DFT results

Crystal; Symmetry; Functional; Re(ε) at 633 nm; Imaginary part of the dielectric constant at a wavelength of 633 nm
In6GaSn5; Immm; r²SCAN; -38; 23
BaZnAl2; R3m; r²SCAN; -1.6; 25